DFT results

V_O–2H complex near the a-Al2O3/β-Ga2O3(-201) interface, 3.1 Å from interface 1 on the amorphous Al2O3 side
functional: hybrid DFT (HSE06)
remark: one site in one model; a metastable level; its depth differs with its charge; this method missed its lab check
(+3/+2) charge transition level above the VBM of β-Ga2O3: 1.06 eV

O vacancy near the amorphous SiO2/β-Ga2O3(010) interface, 0.8 Å into the β-Ga2O3 from interface 1, at a site bonded to 2 Ga + 1 Si
functional: hybrid DFT (HSE06)
remark: one site in one model; a metastable level; includes a wider rearrangement of the stack; this method missed its lab check
(+2/+1) charge transition level above the VBM of β-Ga2O3: 3.16 eV
transition level below conduction band of β-Ga2O3 (+2/+1): 1.04 eV
(+2/+1) charge transition level above the VBM of amorphous SiO2: 3.69 eV
energy from the +2/+1 transition level up to the amorphous SiO2 CBM: 3.79 eV